1. Ag4CdGe2S7 (Cc), interstitial Al: the study of a defect (r2SCAN, against HSE06's band edges) defect's formation energy in mid-gap, under the growth that favours it 2.70 eV, interstitial's formation energy in mid-gap, from its element 0.24 eV
2. tetragonal Lu2Cu2Sn (P4/mbm), (210) surface: DFT-r2SCAN surface energy 1.38 J/m2
3. hexagonal CaPd2Cu3 (P6/mmm), (21-31) surface: DFT-r2SCAN surface energy 1.43 J/m2
4. NiCu2Zn5 (I4/mmm): r2SCAN+rVV10 shear modulus 43 GPa, Young's modulus 118 GPa
5. tetragonal MgCdSn2As4 (I-4): G₀W₀@r2SCAN (with r2SCAN's spin-orbit coupling added) computed least direct gap by G0W0 with spin-orbit coupling 0.82 eV, computed excess of the least direct gap over the band gap by G0W0 with spin-orbit coupling 0.00 eV
6. rhombohedral YFe (R-3m): r2SCAN+rVV10 density 5.22 g/cm³, energy above competing phases 170 meV/atom, cohesive energy 4.47 eV/atom, states at Fermi level 0.86 per eV per atom
7. monoclinic Sc3AsTe3 (P2_1/m): DFT-HSE06 computed band gap 0.00 eV
8. wurtzite ZnO (P6_3mc): DFT-r2SCAN electrons' distance to the next band at their edge 4.64 eV, holes' least distance to the next band, among the states near their edge 0.00 eV, hole mass in the lightest direction 1.63 mₑ, hole mass in the heaviest direction 2.69 mₑ, distance from the holes' edge to the other spin's 0.00 eV, holes' distance to the next band at their edge 0.00 eV [measured: hole mass = 0.59 m_e (wurtzite)]
9. tetragonal Ag4TiS4 (I-42m): r2SCAN+rVV10 magnetic moment 0.00 μB/atom
10. monoclinic CdMn15O4F24 (Cm): r2SCAN+U magnetic moment 0.00 μB/atom
11. hexagonal WSe2 (P6_3/mmc), Mn at an interstitial site: the study of a defect (r2SCAN+rVV10, against HSE06's band edges) defect's formation energy in mid-gap, under the growth that favours it 2.74 eV, interstitial's formation energy in mid-gap, from its element 1.80 eV
12. Sr24NbW7O48 (P-1): r2SCANh volume 14.3 Å³/atom
13. monoclinic Hf5Te (C2/m), (100) surface: DFT-r2SCAN surface energy 1.37 J/m2
14. monoclinic Cd2Sn2SbP3 (C2): r2SCAN+rVV10 shear modulus 27 GPa, Young's modulus 72 GPa
15. CuCd2InSe4 (I-42m): r2SCAN+rVV10 elongation of the equilibrium shape 1.07, flatness of the equilibrium shape 1, share of the equilibrium shape on its main form of face 51 %, mean surface energy of the equilibrium shape 0.52 J/m², formation energy of a 5 nm particle -0.513 eV per atom, sphericity of the equilibrium shape 0.93
16. tetragonal AgAlSnSe4 (I-4), (110) surface: r2SCAN+rVV10 surface energy 0.68 J/m2